Simulation summary

According to DFT (LDA), the (110) surface of Mo (Im-3m) (13.2 Å film) has a density of states within about 0.2 eV of the Fermi level of 0.831 states/eV per atom.

At the DFT-PBEsol level, a (010)-oriented surface of orthorhombic PdSi (8.6 Å thick film) shows a density of states within about 0.2 eV of the Fermi level of 0.410 states/eV per atom.

According to DFT-PBEsol, a (110)-oriented surface of L10 PdAu (8.0 Å thick film) (remark: doubtful) has a density of states within about 0.2 eV of the Fermi level of 0.976 states/eV per atom.

At the DFT-PBEsol level, a (10-10) surface slab of MoP (with a thickness of about 14 Å) shows a density of states within about 0.2 eV of the Fermi level of 0.533 states/eV per atom.

According to DFT-PBEsol, a (010)-oriented surface of ReCoP (#62) (3.8 Å thick film) has a density of states within about 0.2 eV of the Fermi level of 1.233 states/eV per atom.

At the RPBE+D3 level, Ga2PSb (R-3m) shows a density of states within about 0.2 eV of the Fermi level of 0.440 states/eV per atom and a mean Fermi velocity of 9.095 10⁵ m/s.

At the DFT-PBE level, a (010)-oriented surface of NiAl3 (#11) (8.6 Å thick film) (remark: doubtful) shows a density of states within about 0.2 eV of the Fermi level of 0.349 states/eV per atom.

At the DFT-r2SCAN level, a (10-10)-oriented surface of 211 MAX phase V2AlC (5.0 Å thick film) (remark: doubtful) shows a density of states within about 0.2 eV of the Fermi level of 0.590 states/eV per atom.